{"formula": "Ag3NbI2F6", "sg": "C2/m", "xc": "DFT-r2SCAN", "Ag 4d PDOS per atom integrated over occupied states": 9.9, "occupied Ag 4d band centre relative to the VBM [eV]": -2.38, "Nb 4d PDOS per atom integrated over occupied states": 2.2, "occupied Nb 4d band centre relative to the VBM [eV]": -6.30, "I 5p PDOS per atom integrated over occupied states": 5.3, "occupied I 5p band centre relative to the VBM [eV]": -2.15}
{"formula": "LaNi2B2C", "sg": "I4/mmm", "xc": "DFT-r2SCAN", "B 2p PDOS per atom integrated over occupied states": 2.5, "boron 2p band centre (filled states only, Fermi level at zero) [eV]": -4.53, "C 2p PDOS per atom integrated over occupied states": 3.3, "carbon 2p band centre (filled states only, Fermi level at zero) [eV]": -4.74}
{"formula": "Rb2(O2)Br2", "sg": "P-3m1", "xc": "r²SCAN+rVV10", "Rb 4p PDOS per atom integrated over occupied states": 6.0, "occupied Rb 4p band centre relative to the VBM [eV]": -8.88, "Br 4p PDOS per atom integrated over occupied states": 5.8, "occupied Br 4p band centre relative to the VBM [eV]": -0.34, "O 2p PDOS per atom integrated over occupied states": 3.8, "occupied O 2p band centre relative to the VBM [eV]": -5.60}
{"formula": "La2NiPt4Si3", "sg": "P-4m2", "xc": "DFT-r2SCAN", "Pt 5d PDOS per atom integrated over occupied states": 8.9, "platinum 5d band centre (filled states only, Fermi level at zero) [eV]": -4.06, "Si 3p PDOS per atom integrated over occupied states": 2.9, "silicon 3p band centre (filled states only, Fermi level at zero) [eV]": -3.93}
{"formula": "Ag4Au5Ga", "sg": "P-1", "xc": "DFT-r2SCAN", "Ga 4p PDOS per atom integrated over occupied states": 2.5, "gallium 4p band centre (filled states only, Fermi level at zero) [eV]": -4.01}
{"formula": "Sr3Pt4Sb4", "sg": "Immm", "xc": "r²SCAN+rVV10", "Pt 5d PDOS per atom integrated over occupied states": 9.3, "platinum 5d band centre (filled states only, Fermi level at zero) [eV]": -3.31, "Sb 5s PDOS per atom integrated over occupied states": 1.7, "antimony 5s band centre (filled states only, Fermi level at zero) [eV]": -10.02, "Sb 5p PDOS per atom integrated over occupied states": 3.8, "antimony 5p band centre (filled states only, Fermi level at zero) [eV]": -3.48}
{"formula": "RhPd2PtGa2", "sg": "Pmc21", "xc": "DFT-r2SCAN", "Ga 4s PDOS per atom integrated over occupied states": 1.1, "gallium 4s band centre (filled states only, Fermi level at zero) [eV]": -7.27, "Ga 4p PDOS per atom integrated over occupied states": 2.1, "gallium 4p band centre (filled states only, Fermi level at zero) [eV]": -4.06}
{"formula": "PbMnPuO5", "sg": "P-1", "xc": "r²SCAN+U", "Pu 6d PDOS per atom integrated over occupied states": 1.6, "occupied Pu 6d band centre relative to the VBM [eV]": -4.19, "Pu 5f PDOS per atom integrated over occupied states": 4.7, "occupied Pu 5f band centre relative to the VBM [eV]": -2.20, "O 2p PDOS per atom integrated over occupied states": 4.7, "occupied O 2p band centre relative to the VBM [eV]": -3.09}